Simulation summary

MACE-MPA-0 (machine-learned potential) run on Sr2Pd2TeSeO12 (space group C2) finished: formation energy = -1.44 eV/atom
r2SCAN+D3(BJ) run on C26H17F2NO4 (space group P-1) (remark: doubtful: it includes the strain energy of another functional's geometry) finished: formation energy = -0.26 eV/atom
PBEsol run on CuS (space group P6_3mc) finished: formation energy = -0.22 eV/atom; vs experiment: CuS (covellite, P63/mmc): formation enthalpy -53.1 kJ/mol (298.15 K)
r2SCAN run on Mg2OsGa3 (space group R-3m) finished: formation energy = -0.21 eV/atom
LDA+SOC run on CsVCl6 (space group C2/m) (remark: doubtful: it relaxed to a cell whose proportions differ from the given one's by over 8%) finished: formation energy = -1.48 eV/atom
PBEsol run on CrRePt6 (space group P4/mmm) finished: formation energy = -0.08 eV/atom
PET-OMat-S (machine-learned potential) run on Sc2MnRh3 (space group Cmmm) finished: formation energy = -0.74 eV/atom
RPA@r2SCAN run on BSiSbN4 (space group R3) finished: formation energy = -0.31 eV/atom